r2SCAN+rVV10 run on SiH2(NMe2)2 adsorbed on bare C54-TiSi2(001), non-dissociative adsorption, θ = 0.64 nm⁻² (remark: the thin slab distorts; the surface is metastable, as it has a lower form) finished: deformation energy of the surface = 0.45 eV, deformation energy of the adsorbate = 4.59 eV, interaction energy of the deformed adsorbate and surface = -7.07 eV, nonlocal dispersion term of the adsorption energy = -0.67 eV
r2SCAN+rVV10 run on H3SiNMe2 adsorbed on the clean Cu(111) surface, non-dissociative adsorption, θ = 1.14 nm⁻² finished: deformation energy of the surface = 0.12 eV, deformation energy of the adsorbate = 1.39 eV, interaction energy of the deformed adsorbate and surface = -2.77 eV, nonlocal dispersion term of the adsorption energy = -0.54 eV
r2SCAN+rVV10 run on AlMe2Cl adsorbed on bare Re(0001), coverage 0.95 per nm², intact (remark: at best metastable, as a reacted form is lower in r2SCAN+rVV10) finished: deformation energy of the surface = 0.21 eV, deformation energy of the adsorbate = 1.47 eV, interaction energy of the deformed adsorbate and surface = -3.91 eV, nonlocal dispersion term of the adsorption energy = -0.59 eV
r2SCAN+rVV10 run on SiMe3(NHSiMe3) adsorbed on a free sheet of graphene, non-dissociative adsorption, θ = 0.77 nm⁻² finished: deformation energy of the surface = 0.00 eV, deformation energy of the adsorbate = 0.04 eV, interaction energy of the deformed adsorbate and surface = -0.55 eV, nonlocal dispersion term of the adsorption energy = -0.39 eV